Calculated properties

| compound | symmetry | functional | ΔHf [eV atom⁻¹] |
|---|---|---|---|
| CdBa2N2 | I4/mmm, tetragonal | PET-OMAD-S (machine-learned potential) | -0.34 |
| CuHg2InS4 | Pmn21 | r2SCAN | -0.44 |